DFT results

We ran the learned potential PET-MAD, at its own relaxed structure and not DFT's on IrTh3As2 (space group #129) and found that its MLIP-relaxed volume is 26.44 Å³ per atom, its MLFF formation energy at the MLFF-optimized geometry is -1.382 eV/atom and its MLIP E_hull (MLIP-relaxed structure) is 33 meV/atom.
When IrRh3Os2 (space group #148) is calculated with the learned potential PET-MAD, at its own relaxed structure and not DFT's, the MLIP-relaxed volume is 13.91 Å³ per atom, the MLFF formation energy at the MLFF-optimized geometry is 0.067 eV/atom and the MLIP E_hull (MLIP-relaxed structure) is 74 meV/atom.
We ran a learned potential, which relaxed it where DFT didn't on Tl2Cu3O4 (space group I4/mmm) and found that its MLIP-relaxed volume is 16.69 Å³ per atom, its MLFF formation energy at the MLFF-optimized geometry is -0.637 eV/atom and its MLIP E_hull (MLIP-relaxed structure) is 69 meV/atom.
We ran a learned potential, which relaxed it where DFT didn't on AsS2 (space group P4) and found that its MLIP-relaxed volume is 34.22 Å³ per atom, its MLFF formation energy at the MLFF-optimized geometry is 0.049 eV/atom and its MLIP E_hull (MLIP-relaxed structure) is 202 meV/atom.
We ran a learned potential, which relaxed it where DFT didn't on PtScH (space group #187) and found that its MLIP-relaxed volume is 13.50 Å³ per atom, its MLFF formation energy at the MLFF-optimized geometry is -0.489 eV/atom and its MLIP E_hull (MLIP-relaxed structure) is 451 meV/atom.
We ran the learned potential PET-OMATPES, at its own relaxed structure and not DFT's on Cr2OCl4 (space group #12) and found that its MLIP-relaxed volume is 20.67 Å³ per atom, its MLFF formation energy at the MLFF-optimized geometry is -1.592 eV/atom and its MLIP E_hull (MLIP-relaxed structure) is 191 meV/atom.
We ran the learned potential PET-MAD, at its own relaxed structure and not DFT's on AlK2H5 (space group #123) and found that its MLIP-relaxed volume is 15.45 Å³ per atom, its MLFF formation energy at the MLFF-optimized geometry is -0.315 eV/atom and its MLIP E_hull (MLIP-relaxed structure) is -15 meV/atom.
We ran the learned potential PET-MAD, at its own relaxed structure and not DFT's on Al2Ir5La12 (space group #44) and found that its MLIP-relaxed volume is 29.39 Å³ per atom, its MLFF formation energy at the MLFF-optimized geometry is -0.537 eV/atom and its MLIP E_hull (MLIP-relaxed structure) is 124 meV/atom.